Computed values

When a neutral Ge-on-P antisite in YFe2GeP (space group I4mm) (25-atom cell) is calculated with WC (remark: doubtful: the average over energy may be far from the value at the Fermi level itself, and can even change the other way), the density of states within about 0.4 eV of the Fermi level is 0.737 states/eV per atom.
We ran hybrid DFT (HSE06) on a neutral selenium antisite on the silver site (site 1 of 2) in MgAg₂TeSe₄ (space group #74) (32 atoms/cell) (remark: doubtful) and found that its density of states within about 0.4 eV of the Fermi level is 0.146 states/eV per atom.
We ran r2SCAN+rVV10 on gold at the iridium position in IrCoCu₂Al₆ (space group #156) (substitution level 1/4) and found that its density of states within about 0.4 eV of the Fermi level is 0.231 states/eV per atom.
We ran HISS on tellurium at the sulfur position in a sheet of hafnium disulfide (HfS₂) (substitution level 1/24) and found that its ionization energy is 7.17 eV.
When a neutral H interstitial in UNiAs2 (space group P4/nmm) (32-atom cell) is calculated with DFT (r2SCAN), the density of states within about 0.4 eV of the Fermi level is 0.797 states/eV per atom, the spin polarisation near the Fermi level is -3.54 %, the net spin moment of the cell is 1.181 μB and the largest spin moment on one atom is 2.117 μB.
We ran HISS+SOC on Al5P2As3 (space group C2) and found that its theoretical smallest direct gap is 2.853 eV.
We ran hybrid DFT (HSE06) on calcium metatantalate (CaTa₂O₆) (space group #12) and found that its shortest distance between two atoms is 1.810 Å.
We ran TASK on Li5AgO4 (space group C2/m) and found that its onset of strong absorption (10 per μm) is 2.620 eV, its reflectance at 589 nm is 15.31 %, its refractive index at 589 nm is 2.286, its extinction coefficient at 589 nm is 0.006, its refractive index at 193 nm is 1.458 and its extinction coefficient at 193 nm is 0.005.
When the (010) surface of CaAg2ZnF8 (space group C2/m) (6.9 Å film) is calculated with DFT (r2SCAN) (remark: doubtful: the gap is so narrow that the bands may be crossed or inverted), the theoretical smallest direct gap is 0.149 eV.
When AgCu₂AsSe₄ (space group #42) is calculated with DFT-PBEsol, the volume is 22.3 Å³/atom.
We ran optB88-vdW on the (110) surface of MgHfIr2 (space group Fm-3m) (11.2 Å film) (remark: doubtful) and found that its density of states within about 0.2 eV of the Fermi level is 0.495 states/eV per atom.
We ran HLE17 on r-TiAl₂ and found that its density of states within about 0.4 eV of the Fermi level is 0.485 states/eV per atom.
When the (112̄0) face of KCuTe (space group #187) (t_film = 15.4 Å) is calculated with HISS, the theoretical smallest direct gap is 2.325 eV.
When the (100) surface of B3N2As (space group I-4m2) (5.7 Å film) is calculated with LAK (remark: doubtful: it includes the strain energy of another functional's geometry), the surface energy is 0.53 J/m2.
We ran DFT-PBEsol on Al5As3Se3 (space group Pmm2) and found that its formation energy is -0.59 eV/atom.
We ran r2SCAN+rVV10 on the (100) face of Ca₄BiTe₂I (space group #139) (t_film = 15.8 Å) and found that its theoretical band gap is 1.40 eV.
When a free-standing 2D crystal of Zr₃TaSe₈ is calculated with optPBE-vdW, the density of states within about 0.4 eV of the Fermi level is 0.360 states/eV per atom.
When bromine at the tellurium position in a sheet of zirconium monotelluride (ZrTe) (substitution level 1/18) is calculated with r2SCAN+SOC (remark: doubtful: it includes the strain energy of another functional's geometry), the substitution energy is 0.50 eV.
We ran DFT (LDA) on Pb₂Sn₂S₃Se (space group #166) (remark: doubtful: it includes the strain energy of another functional's geometry) and found that its formation energy is -0.55 eV/atom.
We ran DFT (LDA) on tellurium at the platinum position in 1T-platinum diselenide (space group #164) (substitution level 1/9) (remark: doubtful: it includes the strain energy of another functional's geometry) and found that its substitution energy is 1.23 eV.
We ran DFT (r2SCAN) on the (110) face of HfAlC₂ (space group #123) (t_film = 13.5 Å) and found that its mean distance to the nearest neighbour is 2.197 Å, its distance between the film's outermost nuclei is 11.35 Å and its shortest distance between two atoms is 2.074 Å.
We ran r2SCAN-L on platinum at the rhodium position in Y₂RhSi₂ (space group #12) (substitution level 1/6) (remark: doubtful: it includes the strain energy of another functional's geometry) and found that its substitution energy is -0.33 eV.
We ran DFT (r2SCAN) on platinum at the tantalum position in M-type lutetium tantalate (substitution level 1/4) and found that its net spin moment of the cell is 1 μB and its largest spin moment on one atom is 0.397 μB.
When a free-standing 2D crystal of IrSnS₄ (space group #12) (thickness 1 layer) is calculated with r2SCAN+SOC, the work function is 6.45 eV.